Simulation summary

TiIrP (P31m), Te substituting for P (9-fold site), 1 in 9
functional: PBEsol
substitution energy E_sub: 2.90 eV

Ti3TaNb2Ru6 (P-3m1, trigonal)
functional: SevenNet-l3i5 (machine-learned potential)
volume per atom: 15.4 A^3/atom

Ga2SnBi2 (I4/mmm, tetragonal), Ge-on-Sn substitution, 1 of 5 replaced
functional: PBEsol
density of states within about 0.4 eV of the Fermi energy: 0.526 states/eV per atom

La2RhSe (R-3m, rhombohedral)
functional: PBEsol
remark: without LO-TO splitting
maximum zone-center phonon frequency (no LO-TO splitting): 154 1/cm